{"formula": "RbAlTiO₄", "sg": "P2₁/m", "xc": "r2SCAN+rVV10", "density ρ [g/cm3]": 4.14, "energy relative to competing phases [meV/atom]": 13, "cohesive energy (E_coh) [eV per atom]": 6.07}
{"formula": "Fe3Pd", "sg": "Fm-3m", "xc": "r²SCAN", "density ρ [g/cm3]": 8.83, "cohesive energy (E_coh) [eV per atom]": 4.51, "N(EF) [per eV per atom]": 0.62}
{"formula": "Sc₄Ti₂C₄NBr", "sg": "P-3m1", "xc": "r²SCAN", "density ρ [g/cm3]": 4.46, "energy relative to competing phases [meV/atom]": 99, "cohesive energy (E_coh) [eV per atom]": 6.29, "N(EF) [per eV per atom]": 0.04}
{"formula": "Sc11Nb3O24", "sg": "P1", "xc": "r²SCAN", "density ρ [g/cm3]": 4.45, "energy relative to competing phases [meV/atom]": 8, "cohesive energy (E_coh) [eV per atom]": 7.08}
{"formula": "CsHf₆Zr₃N₁₂", "sg": "C2/m", "xc": "r²SCAN", "density ρ [g/cm3]": 7.72, "energy relative to competing phases [meV/atom]": 48, "cohesive energy (E_coh) [eV per atom]": 6.88, "N(EF) [per eV per atom]": 0.21}
{"formula": "Ti₈O₁₅", "sg": "Cmm2", "xc": "r²SCAN", "density ρ [g/cm3]": 3.80, "energy relative to competing phases [meV/atom]": 64, "cohesive energy (E_coh) [eV per atom]": 6.71, "N(EF) [per eV per atom]": 0.09}
{"formula": "PdAu3Re4N8", "sg": "P63/mmc", "xc": "r²SCAN", "density ρ [g/cm3]": 13.95, "energy relative to competing phases [meV/atom]": 0, "cohesive energy (E_coh) [eV per atom]": 5.25, "N(EF) [per eV per atom]": 0.18}
{"formula": "Cs₂HfO₃", "sg": "Cmcm", "xc": "r2SCAN+rVV10", "density ρ [g/cm3]": 5.44, "energy relative to competing phases [meV/atom]": 109, "cohesive energy (E_coh) [eV per atom]": 5.45}
{"formula": "La₃CSb", "sg": "Pnma", "xc": "r²SCAN", "density ρ [g/cm3]": 6.57, "energy relative to competing phases [meV/atom]": 11, "cohesive energy (E_coh) [eV per atom]": 5.15, "N(EF) [per eV per atom]": 0.40}
{"formula": "Ta15C13", "sg": "Immm", "xc": "GGA-PBEsol", "density ρ [g/cm3]": 14.73, "energy relative to competing phases [meV/atom]": 44, "N(EF) [per eV per atom]": 0.29}
{"formula": "Pb₃Y₈Bi₅Te₂₄", "sg": "Cm", "xc": "r2SCAN+rVV10", "density ρ [g/cm3]": 6.52, "cohesive energy (E_coh) [eV per atom]": 3.85, "N(EF) [per eV per atom]": 0.363}
{"formula": "SrPtZn", "sg": "Pnma", "xc": "r²SCAN", "density ρ [g/cm3]": 8.86, "energy relative to competing phases [meV/atom]": 6, "cohesive energy (E_coh) [eV per atom]": 3.75, "N(EF) [per eV per atom]": 0.30}